| Compound | System | Functional | Remark | Result |
|---|---|---|---|---|
| amorphous InZnO_x (In/Zn = 5/1) | In atom (bonded to 6 O; 2.81 Å from the defect) at interstitial H (charge -1; as a hydroxyl; nearest metals In at 2.7 Å, In at 2.8 Å, In at 2.8 Å, In at 2.8 Å and In at 2.9 Å) | DFT-r2SCAN | such values missed their lab check, which had only other elements; a learned potential made the glass; metals trap two of the electrons, and in HSE06 such forms are almost never as stable as charge +1; includes a lasting rearrangement of the glass | quadrupole coupling C_Q of ¹¹⁵In 137 MHz; field-gradient asymmetry η 0.15 |
| amorphous In-Ga-Zn-O (In:Ga:Zn = 4:2:3) | In atom (bonded to 5 O; 3.87 Å from the defect) at an O vacancy (charge 0; the missing O was bonded to 2 In, 1 Ga and 1 Zn; nearest metals In at 1.7 Å, Zn at 1.9 Å, In at 2.5 Å, Ga at 2.6 Å and Zn at 3.5 Å) | HSE06 on r2SCAN geometries | such values missed their lab check, which had only other elements; a learned potential made the glass; it may ionize in a larger cell | quadrupole coupling C_Q of ¹¹⁵In -281 MHz |
| amorphous In-Ga-Zn-O (In:Ga:Zn = 5:1:3) | In atom (bonded to 6 O; 3.67 Å from the defect) at an O vacancy holding two H (charge 0; as two H on metals; the missing O was bonded to 3 In and 1 Zn; nearest metals In at 2.0 Å, In at 2.5 Å, Zn at 2.5 Å, In at 2.7 Å and In at 2.8 Å) | DFT-r2SCAN | such values missed their lab check, which had only other elements; a learned potential made the glass; includes a lasting rearrangement of the glass | quadrupole coupling C_Q of ¹¹⁵In -106 MHz; field-gradient asymmetry η 0.77 |
| amorphous In-Ga-Zn oxide (In:Ga:Zn = 3:1:2) | In atom (bonded to 5 O; 3.03 Å from the defect) at an O vacancy holding two H (charge +2; as one H on metal and a hydroxyl; the missing O was bonded to 1 In, 1 Ga and 2 Zn; nearest metals Zn at 1.7 Å, Ga at 2.0 Å, Zn at 2.1 Å, In at 3.0 Å and Ga at 3.4 Å) | HSE06 on r2SCAN geometries | such values missed their lab check, which had only other elements; a learned potential made the glass; includes a lasting rearrangement of the glass | quadrupole coupling C_Q of ¹¹⁵In 412 MHz |
| amorphous In-Zn oxide (In:Zn = 1:1) | In atom (bonded to 6 O at 2.15 to 2.28 Å), defect-free, quenched sample 1 | LAK on r2SCAN geometries | such values missed their lab check, which had only other elements; a learned potential made the glass | quadrupole coupling C_Q of ¹¹⁵In 92 MHz |
| amorphous In-Ga-Zn-O (In:Ga:Zn = 4:1:1) | In atom (bonded to 5 O at 2.03 to 2.22 Å), non-defective cell, melt-quench realization 3 | DFT-r2SCAN | such values missed their lab check, which had only other elements; a learned potential made the glass | quadrupole coupling C_Q of ¹¹⁵In 142 MHz; field-gradient asymmetry η 0.62 |
| amorphous InGaZnO₄ generated with a cooling rate of 270 K/ps | In atom (bonded to 6 O at 2.12 to 2.32 Å), non-defective cell, melt-quench realization 7 | LAK on r2SCAN geometries | such values missed their lab check, which had only other elements; a learned potential made the glass | quadrupole coupling C_Q of ¹¹⁵In 211 MHz |
| amorphous In-Ga-Zn-O (In:Ga:Zn = 5:1:6) | In atom (bonded to 6 O at 2.10 to 2.25 Å), non-defective cell, melt-quench realization 2 | r2SCAN with semicore states | such values missed their lab check, which had only other elements; a learned potential made the glass | quadrupole coupling C_Q of ¹¹⁵In 170 MHz |
| amorphous InZnO_x (In/Zn = 1/3) | In atom (bonded to 6 O; 3.86 Å from the defect) at interstitial H (charge -1; as H on metal; nearest metals Zn at 1.7 Å, Zn at 1.7 Å, Zn at 2.6 Å, In at 3.0 Å and Zn at 3.1 Å) | DFT-r2SCAN | such values missed their lab check, which had only other elements; a learned potential made the glass; usually not the lowest form at this charge; includes a lasting rearrangement of the glass | quadrupole coupling C_Q of ¹¹⁵In 251 MHz; field-gradient asymmetry η 0.26 |
| amorphous In-Zn oxide (In:Zn = 1:2) | In atom (neighbours O at 2.03, 2.15, 2.23 and 2.23 Å; H at 1.79 Å; nearest metal Zn at 2.87 Å; 1.79 Å from the defect) at an O vacancy holding one H (charge -1; as H on metal; the missing O was bonded to 4 In; nearest metals In at 1.9 Å, In at 2.2 Å, In at 2.3 Å, In at 2.7 Å and Zn at 2.9 Å) | HSE06 on r2SCAN geometries | such values missed their lab check, which had only other elements; a learned potential made the glass; it may ionize in a larger cell; metals trap two of the electrons, and in HSE06 such forms are almost never as stable as charge +1 | quadrupole coupling C_Q of ¹¹⁵In -339 MHz; field-gradient asymmetry η 0.73 |
| amorphous In-Ga-Zn-O (In:Ga:Zn = 10:1:1) | In atom (bonded to 5 O; 3.14 Å from the defect) at an O vacancy holding one H (charge +1; as H on metal; the missing O was bonded to 2 In and 1 Ga; nearest metals Ga at 2.0 Å, In at 2.4 Å, In at 2.7 Å, In at 3.1 Å and In at 3.3 Å) | DFT-r2SCAN | such values missed their lab check, which had only other elements; a learned potential made the glass | quadrupole coupling C_Q of ¹¹⁵In -113 MHz; field-gradient asymmetry η 0.68 |
| amorphous In-Ga-Zn oxide (In:Ga:Zn = 1:3:2) | In atom (bonded to 5 O at 2.05 to 2.35 Å), defect-free, quenched sample 4 | r2SCAN with semicore states | such values missed their lab check, which had only other elements; a learned potential made the glass | quadrupole coupling C_Q of ¹¹⁵In 185 MHz |